Computed values

crystal  system  theory  remark  result
unmodified HfO₂(001) in the monoclinic phase  ordered monolayer of the amine C6H7N (R-NH2 → RNH2*, R = phenyl), 3.79 molecules per square nanometre, with 2 in the computational cell  BEEF-vdW on rev-vdW-DF2 geometries  not checked against measurements  monolayer formation energy per molecule from the uncoated substrate and the vapor (negative values favorable) -1.25 eV
clean Au(111)  ordered monolayer of the phosphonic acid C10H6F17O3P (R-PO(OH)2 → RPO3H* + ½ H2, R = 1H,1H,2H,2H-perfluorodecyl), 3.43 molecules per square nanometre, with 1 in the computational cell  BEEF-vdW on rev-vdW-DF2 geometries  not checked against measurements; without the herringbone reconstruction  monolayer formation energy per molecule from the uncoated substrate and the vapor (negative values favorable) -0.83 eV; φ (uncoated substrate) 5.35 eV
clean Cu(111)  ordered monolayer of the thiol C7H8S (R-SH → RS* + ½ H2, R = benzyl), 5.21 molecules per square nanometre, with 2 in the computational cell  BEEF-vdW on rev-vdW-DF2 geometries  not checked against measurements; without the metal adatoms that real thiolates bind  monolayer formation energy per molecule from the uncoated substrate and the vapor (negative values favorable) -0.63 eV
bare α-Al₂O₃(0001) slab  ordered monolayer of the carboxylic acid C9H18O2 (R-COOH → RCOO* + H*, R = octyl, H* on a surface anion), 2.56 molecules per square nanometre, with 1 in the computational cell  BEEF-vdW on rev-vdW-DF2 geometries  not checked against measurements  monolayer formation energy per molecule from the uncoated substrate and the vapor (negative values favorable) -2.62 eV
bare monoclinic WO3(001)  ordered monolayer of the alcohol C4H10O (R-OH → RO* + H*, R = butyl, H* on a surface anion), 3.69 molecules per nm², 2 per cell  rev-vdW-DF2  not checked against measurements; protons moved, so the layer isn't quite the equation's product  monolayer formation energy per molecule from the uncoated substrate and the vapor (negative values favorable) -1.51 eV; monolayer formation energy per unit area from the uncoated surface and the gas (negative if favourable) -5.6 eV/nm²
uncoated AlN(101̄0) substrate  ordered monolayer of the thiol C18H38S (R-SH → RS* + H*, R = octadecyl, H* on a surface anion), 4.32 molecules per square nanometre, with 2 in the computational cell  BEEF-vdW on rev-vdW-DF2 geometries  not checked against measurements  monolayer formation energy per molecule from the uncoated substrate and the vapor (negative values favorable) -3.89 eV
unmodified ZrO₂(1̄11) in the monoclinic phase  ordered monolayer of the phosphonic acid C8H19O3P (R-PO(OH)2 → RPO3H* + H*, R = octyl, H* on a surface anion), 2.25 molecules per square nanometre, with 1 in the computational cell  rev-vdW-DF2  not checked against measurements; protons moved, so the layer isn't quite the equation's product  monolayer formation energy per molecule from the uncoated substrate and the vapor (negative values favorable) -3.83 eV; monolayer formation energy per unit area from the uncoated surface and the gas (negative if favourable) -8.6 eV/nm²
clean Mo(110)  ordered monolayer of the carboxylic acid C9H18O2 (R-COOH → RCOO* + ½ H2, R = octyl), 3.58 molecules per square nanometre, with 1 in the computational cell  BEEF-vdW on rev-vdW-DF2 geometries  not checked against measurements; a carboxylate has bent over, and binds through its carbon too  monolayer formation energy per molecule from the uncoated substrate and the vapor (negative values favorable) -2.31 eV
clean Ru(0001)  ordered monolayer of the carboxylic acid C7H6O2 (R-COOH → RCOO* + ½ H2, R = phenyl), 3.17 molecules per square nanometre, with 1 in the computational cell  optB88-vdW on rev-vdW-DF2 geometries  not checked against measurements  monolayer formation energy per molecule from the uncoated substrate and the vapor (negative values favorable) -1.75 eV
clean anatase TiO₂(101) surface  ordered monolayer of the phosphonic acid C4H11O3P (R-PO(OH)2 → RPO3H* + H*, R = butyl, H* on a surface anion), 2.58 molecules per square nanometre, with 1 in the computational cell  BEEF-vdW on rev-vdW-DF2 geometries  not checked against measurements  monolayer formation energy per molecule from the uncoated substrate and the vapor (negative values favorable) -1.82 eV
bare TiN(100)  ordered monolayer of the alkyne C10H18 (R-C≡CH → RCC* + ½ H2, R = octyl), 3.74 molecules per nm², 1 per cell  BEEF-vdW on rev-vdW-DF2 geometries  not checked against measurements  monolayer formation energy per molecule from the uncoated substrate and the vapor (negative values favorable) -0.78 eV; φ (uncoated substrate) 3.15 eV
clean Co(0001)  ordered monolayer of the thiol C4H10S (R-SH → RS* + ½ H2, R = butyl), 4.76 molecules per square nanometre, with 1 in the computational cell  optB88-vdW on rev-vdW-DF2 geometries  not checked against measurements  monolayer formation energy per molecule from the uncoated substrate and the vapor (negative values favorable) -2.03 eV
uncoated Cu₂O(111) substrate  ordered monolayer of the carboxylic acid C11H5F17O2 (R-COOH → RCOO* + H*, R = 1H,1H,2H,2H-perfluorodecyl, H* on a surface anion), 3.23 molecules per square nanometre, with 1 in the computational cell  rev-vdW-DF2  not checked against measurements; a non-stoichiometric surface may be more stable; includes a rearrangement of the surface  monolayer formation energy per molecule from the uncoated substrate and the vapor (negative values favorable) -2.23 eV; monolayer formation energy per unit area from the uncoated surface and the gas (negative if favourable) -7.2 eV/nm²
clean Ta(110)  ordered monolayer of the phosphonic acid C4H11O3P (R-PO(OH)2 → RPO3H* + ½ H2, R = butyl), 3.72 molecules per square nanometre, with 2 in the computational cell  BEEF-vdW on rev-vdW-DF2 geometries  not checked against measurements  monolayer formation energy per molecule from the uncoated substrate and the vapor (negative values favorable) -2.77 eV; φ (uncoated substrate) 5.00 eV
4H-SiC(0001), with one OH on each top Si atom  ordered monolayer of the silanetriol C18H40O3Si (O-H* + R-Si(OH)3 → O-Si(OH)2R* + H2O, R = octadecyl), 3.49 molecules per square nanometre, with 2 in the computational cell  optB88-vdW on rev-vdW-DF2 geometries  not checked against measurements; on the hexagonally stacked one of this polytype's two terraces; the silanes aren't cross-linked; a proton has passed between the heads, so the equation gives their average form  monolayer formation energy per molecule from the uncoated substrate and the vapor (negative values favorable) -2.58 eV
clean W(110)  ordered monolayer of the amine C10H6F17N (R-NH2 → RNH2*, R = 1H,1H,2H,2H-perfluorodecyl), 2.83 molecules per square nanometre, with 1 in the computational cell  rev-vdW-DF2  not checked against measurements  monolayer formation energy per molecule from the uncoated substrate and the vapor (negative values favorable) -1.99 eV; monolayer formation energy per unit area from the uncoated surface and the gas (negative if favourable) -5.6 eV/nm²; φ (uncoated substrate) 5.08 eV
bare rutile SnO2(110)  ordered monolayer of the thiol C4H10S (R-SH → RS* + H*, R = butyl, H* on a surface anion), 4.66 molecules per square nanometre, with 2 in the computational cell  rev-vdW-DF2  not checked against measurements; sensitive to the slab's thickness; the slab's gap closes, so charge may pass between its sides  monolayer formation energy per molecule from the uncoated substrate and the vapor (negative values favorable) -1.57 eV; monolayer formation energy per unit area from the uncoated surface and the gas (negative if favourable) -7.3 eV/nm²
Si(111), with one H on each top Si atom  ordered monolayer of the alkene C4H8 (Si-H* + R-CH=CH2 → Si-CH2CH2R*, R = ethyl), 3.91 molecules per nm², 2 per cell  r2SCAN+rVV10 on rev-vdW-DF2 geometries  not checked against measurements  monolayer formation energy per molecule from the uncoated substrate and the vapor (negative values favorable) -1.63 eV
hydroxylated α-quartz SiO₂(0001) (9.7 geminal silanols/nm²)  ordered monolayer of the aminosilane C22H49NSi (O-H* + R-SiMe2(NMe2) → O-SiMe2R* + HNMe2, R = octadecyl), 2.44 molecules per square nanometre, with 2 in the computational cell  BEEF-vdW on rev-vdW-DF2 geometries  not checked against measurements  monolayer formation energy per molecule from the uncoated substrate and the vapor (negative values favorable) -1.52 eV
clean Ag(111)  ordered monolayer of the thiol C11H24S (R-SH → RS* + ½ H2, R = undecyl), 4.63 molecules per square nanometre, with 1 in the computational cell  optB88-vdW on rev-vdW-DF2 geometries  not checked against measurements; without the metal adatoms that real thiolates bind  monolayer formation energy per molecule from the uncoated substrate and the vapor (negative values favorable) -1.95 eV